First-principles data

Compound, System, Theory, Remark, "Reaction energy for chemisorption from the gas, with reaction at the surface (negative = exothermic) [eV]"
XeF2 adsorbed on bare bixbyite In2O3(111), "coverage 0.56 per nm², reacted: split into XeF (on O) and F (on In), 1 Xe-F bond opened", HSE06-D3//r²SCAN+rVV10, not checked against measurements; other products may be lower, -2.03
NF3 adsorbed on amorphous HfO2 with 6.7 F per nm², "coverage 0.84 per nm², reacted: split into NO (with O from the surface, unbound) and 3 × F (on Hf), 3 F-N bonds opened", RPBE-D3//r²SCAN+rVV10, "not checked against measurements; one small patch, and a learned potential made the glass; the surface is metastable, as it has a lower form; other products may be lower", -4.56
CO₂ on the bare Ta-terminated θ-TaN(0001) surface, "coverage 1.12 per nm², reacted: split into O (on Ta) and CO (on Ta), 1 C-O bond opened", r²SCAN+rVV10, "this method missed its lab check; the surface is metastable, as it has a lower form; other products may be lower", -5.89
"acetic acid adsorbed on GaN(10-10), with one NH2 on each top Ga and one H on each top N", "coverage 1.01 per nm², reacted: split into C2H3O2 (unbound) and H (on N), 1 O-H bond opened", ωB97M-V//r²SCAN+rVV10, not checked against measurements; other products may be lower, -1.15
SiMe3F adsorbed on bare monoclinic ZrO2(-111), "coverage 0.75 per nm², reacted: split into SiC3H9 (on O) and F (on Zr), 1 Si-F bond opened", rev-vdW-DF2//r²SCAN+rVV10, not checked against measurements; other products may be lower, -1.78
ZnEt2 adsorbed on bare anatase TiO2(001), "coverage 0.78 per nm², reacted: split into ZnC2H5 (on O and Ti) and C2H5 (on Ti), 1 Zn-C bond opened", r²SCAN+rVV10, "not checked against measurements; the real surface's reconstruction is left out; the surface is metastable, as it has a lower form; other products may be lower", -2.28
"H₂/β-Si₃N₄(0001) adsorption system, bare surface", "coverage 0.67 per nm², reacted: split into H (on N) and H (on Si), 1 H-H bond opened", rev-vdW-DF2//r²SCAN+rVV10, "not checked against measurements; the surface is metastable, as it has a lower form", -2.07